formula & case & method & D(E) averaged from about 0.2 eV below to about 0.2 eV above E$_F$ [states/eV per atom] \\
\hline
Pt2Cu & (001) film, about 11 Å thick & LDA & 1.445 \\